Simulation summary

| Crystal | Case | Method | Remark | Energy relative to AcBbA BaAcB stacking [meV per unit cell] | Interlayer spacing d (between the facing atomic planes) [Å] |
|---|---|---|---|---|---|
| bilayer of α-In2Se3 (fourfold side down) on α-In2Se3 (fourfold side up) with its upper layer shifted 5/12 of the cell's long diagonal from AcBbA AcCbA stacking | sites lettered from the bottom, anions in capitals, AcBbA BaAcB is at 1/3 | r2SCAN+rVV10 | not checked against measurements | 9.24 | 3.213 |
| bilayer of α-In2Se3-type Ga2S3 (fourfold side down) on α-In2Se3-type Ga2S3 (fourfold side up) midway between AcBbA BaAcB and AcBbA CbBaC stacking | atomic planes listed from the bottom, A/B/C for anions and a/b/c for cations | DFT-LDA | not checked against measurements | 13.71 | 3.161 |